CdMg₂PbTeSSe₂ (P1, triclinic) by r²SCAN+rVV10 (remark: doubtful: it includes the strain energy of another functional's geometry) => ΔE<sub>mix</sub> vs. Cm PbCd<sub>3</sub>TeSSe<sub>2</sub> and Cm PbMg<sub>3</sub>TeSSe<sub>2</sub> 0.945 meV/atom